Calculated properties

DFT-r2SCAN gives Mg4AgAl3 (#123) a lattice constant a of 2.983 Å, a c-axis lattice parameter of 16.81 Å, a calculated density of 3.175 g/cm^3 and an average nearest-neighbor distance of 2.959 Å.
DFT-r2SCAN gives ScAg2O4 (#88) (uniaxially strained by +0.75% along [001]) a lattice constant a of 5.731 Å, a c-axis lattice parameter of 9.886 Å, a calculated density of 6.642 g/cm^3, an average nearest-neighbor distance of 2.084 Å, a min. O–1NN distance of 2.063 Å and a distance from oxygen to the furthest atom in its first coordination sphere of 2.351 Å.